In$_7$Sb$_2$ in P-31m by PET-OMat-S (machine-learned potential) -> elastic constant C11 45.27 GPa, elastic constant C12 39.54 GPa, elastic constant C13 29.04 GPa, elastic constant C33 53.43 GPa, elastic constant C44 1.91 GPa